DFT results

cubic SnAgPd<sub>2</sub> (space group Fm-3m) by PBE → density of states N(E) averaged over approximately E<sub>F</sub> ± 0.4 eV 0.383 states/eV per atom
MoTe<sub>2</sub>, sheet, two layers, parallel, Te over Te by HSE06@PBE → calculated electronic band gap 1.5 eV
MgCdGe2As4 (space group I-4), 1 + 1 superlattice by MACE-MPA-0 (machine-learned potential) → Debye temperature from elastic constants 232.1 K
trigonal CrHfCN (space group P3m1) by MACE-MPA-0 (machine-learned potential) (remark: not the ground state) → volume per atom 10 A^3/atom
CuAu-I-type Ga<sub>2</sub>SbAs, 1 + 1 superlattice by PBEsol → volumetric mass density 5.462 g/cm^3, ⟨d<sub>NN</sub>⟩ 2.522 Å, length of lattice vector a 4.166 Å, cell parameter along the c axis 5.888 Å, mean separation ⟨d⟩ between antimony and its 4 closest neighbors 2.611 Å, mean separation ⟨d⟩ between arsenic and its 4 closest neighbors 2.493 Å
trigonal Sn2SSeTe2 (space group P3m1) by r2SCAN → calculated electronic band gap 0.0 eV
TaSe<sub>2</sub>, sheet, two layers, turned 180°, Se over a hollow by LDA → workfunction 5.7 eV
monoclinic GaIn<sub>2</sub>AsPSb (space group Pc), 2 + 2 superlattice by PET-OMat-S (machine-learned potential) → E<sub>form</sub> -0.2 eV per atom
tetragonal PtInNb<sub>6</sub> (space group P-4m2), 2 + 2 superlattice by LDA (remark: doubtful: it includes the strain energy of another functional's geometry) → E<sub>form</sub> -0.2 eV per atom
BiSbSe3, sheet, two layers, parallel, Se over a deeper Se by PBE+D3(BJ) → bilayer binding energy 0.402 J/m²
Ge<sub>2</sub>Sb<sub>2</sub>S<sub>5</sub>, sheet by r2SCAN+rVV10 → electron affinity (EA) 4.8 eV
monoclinic Ni<sub>2</sub>Co<sub>2</sub>RuFe (space group Pm), 1 + 1 superlattice by PBE → net magnetic moment μ 1.1 μB per atom